First-principles data

At the HSE level, SrZn<sub>2</sub>O<sub>3</sub> [Immm, orthorhombic] shows an enthalpy of formation of -1.90 eV per atom.